Calculated properties

* tetragonal CoCuP$_2$Y (I-4m2, tetragonal): DFT-LDA E$_{form}$ -0.95 eV atom⁻¹
* PbCd3S4 (Pm), +2.25% biaxial strain in the (001) plane: LC-ωPBE computed minimum direct band gap 7.152 eV
* monoclinic ordered In$_{0.2}$Ga$_{0.2}$Al$_{0.6}$Sb (Cm, monoclinic), -0.8% biaxial strain in the (001) plane: HSE06 hybrid DFT computed minimum direct band gap 1.399 eV
* Sn6CO2 (P-31m): r2SCAN meta-GGA computed E$_g$ 0.00 eV
* tetragonal AuCrPPt$_4$ (P4/mmm, tetragonal): GGA-PBEsol atomic volume 15.1 Å³ per atom
* monoclinic GeTe$_3$ (P2$_1$/m, monoclinic): r2SCAN+rVV10 DOS within ~0.2 eV of E$_F$ 0.517 states/eV per atom
* rhombohedral CrNbO$_3$ (R-3c, rhombohedral): DFT-LDA total magnetic moment per atom 0.91 μB/atom
* CsGeBiI6 (P-31c): RS-DDH+SOC computed E$_g$ 2.81 eV